Computed values

crystal; space group; system; functional; remark; highest Γ-point phonon frequency [1/cm]
HfGeO4; Cmmm; +1% biaxial strain in the (001) plane; MACE-MPA-0 (machine-learned potential); without LO-TO splitting; 745
ordered AlP0.5As0.5; I-42d, tetragonal; -; GFN1-xTB (tight binding); without LO-TO splitting; 402